First-principles data

| crystal | symmetry | functional | ΔHf [eV atom⁻¹] |
|---|---|---|---|
| C2N4O4Se3 | C2/c | r²SCAN+D3(BJ) | 0.35 |
| Hg9ZnMg2S6Te6 | Cm | PET-OMAD-S (machine-learned potential) | -0.30 |
| Ni6Cu5Al | Immm | DFT-PBEsol | -0.11 |
| GaPdHf | P-62m | DFT-PBEsol | -0.75 |